Simulation summary

Formula, Symmetry, System, Method, Remark, Result, measured
normal spinel MgAl2O4, -, -, "G0W0 from r²SCAN, before the exciton", -, "calculated E_g (G0W0, no excitonic correction) 8.74 eV", -
Sc2IrIn8, P4/mmm, -, DFT-r2SCAN, -, bulk modulus B 77 GPa, -
L12-ordered Fe3Pt, -, -, DFT-r2SCAN, -, magnetization M 2.3 μB per atom, "saturation moment per atom = 2.2 μB (Cu3Au (L1_2) type, ordered, extrapolated to 0 K, magnetization)"
monoclinic La2Rh2Sn intermetallic, C2/c, -, DFT-r2SCAN, -, formation energy -0.9 eV per atom, -
monoclinic NiVO4 (nickel vanadium oxide), C2/c, -, DFT-HSE06, -, calculated E_g 2.0 eV, -
cubic MnV2O4 (manganese vanadium oxide), Fd-3m, (1 0 0)-oriented surface, DFT-r2SCAN, -, surface energy σ 1.4 J/m2, -
monoclinic Ba2LaRuO6 (barium lanthanum ruthenium oxide), C2/m, -, DFT-HSE06, -, calculated direct band gap 2.55 eV, -
orthorhombic TaAsTe, Immm, -, r²SCAN+rVV10, -, magnetization M 0.0 μB per atom, -
cubic BaNbO3, -, -, DFT-r2SCAN, -, theoretical density 6.70 g cm⁻³; E_hull (compound itself excluded from the hull) -21 meV atom⁻¹; atomization energy per atom 6.51 eV per atom, -
orthorhombic Rb6Au2Se (rubidium gold selenide), Immm, -, r²SCAN+rVV10, the magnetic order is undecided, magnetization M 0.1 μB per atom, -
cubic Th3As4 (thorium arsenide), I-43d, -, DFT-r2SCAN, -, theoretical density 9.37 g cm⁻³; E_hull (compound itself excluded from the hull) -115 meV atom⁻¹; atomization energy per atom 5.74 eV per atom, -
monoclinic BaLaF5 (barium lanthanum fluoride), C2/c, -, DFT-r2SCAN, -, formation energy -4.4 eV per atom, -
beta-CrPO4, -, -, DFT-HSE06, -, magnetization M 0.0 μB per atom, -
ZnSnAsP, Cc, -, r²SCAN+rVV10, -, volume 24 Å³/atom, -
monoclinic Tl3HoS3 (thallium holmium sulfide), P2_1/m, (1 0 -1)-oriented surface, r²SCAN+rVV10, -, surface energy σ 0.3 J/m2, -
orthorhombic Co3Pt2 intermetallic, Fdd2, -, DFT-r2SCAN, -, calculated E_g 0.0 eV, -